Simulation summary

crystal  symmetry  method  V/N [Å³ per atom]
Be3CrN4  Pmn21  r2SCAN  8.2
MnCr2Se4  Fd-3m  HSE06  21.8